Calculated properties

clean Ru(0001) surface after uptake of 7.9 S atoms/nm², 0.76 nm^2 surface supercell by r²SCAN+rVV10 (remark: from a provisional projection) → mean S-Ru ICOHP (added S bonded to 3 Ru, in an hcp hollow) -3.28 eV, mean S-Ru bond order ICOBI (added S bonded to 3 Ru, in an hcp hollow) 0.55